First-principles data

Calculations on a vacancy on an As site with O incorporated, near the interface of Al<sub>2</sub>O<sub>3</sub> on GaAs(001) with As termination (0.7 Å deep in GaAs, interface 1, top As-terminated GaAs(001)/Al<sub>2</sub>O<sub>3</sub> interface) with HISS (remark: one site in one model; includes a wider rearrangement of the stack; the defect moves or rebonds away from this site; not checked against measurements) yield a binding energy (positive if bound) relative to a free O atom (charge -1 before and after) of 7.70 eV, a binding energy (positive if bound) relative to a free O atom (Fermi level at mid-gap of GaAs) of 7.70 eV and a binding energy (positive if bound) relative to a free O atom (Fermi level at the CBM of GaAs) of 7.70 eV.

With HSE06, we obtain for V_N + O near the HfO<sub>2</sub>/GaN(0001) interface (in the GaN, 1.5 Å away from interface 1 with HfO<sub>2</sub>, gallium face (0001)) (remark: one site in one model; not checked against measurements) a binding energy (positive if bound) relative to a free O atom (charge 0 before and after) of 7.30 eV.

Calculations on an N vacancy with added O near the interface of SiO2 on the polar faces of GaN (5.9 Å into the GaN from interface 2, the N face, (000-1), of GaN against SiO2) with HISS (remark: one site in one model; an unsure charge correction; not checked against measurements) yield a binding energy (positive if bound) relative to a free O atom (Fermi level at the VBM of GaN) of 6.18 eV.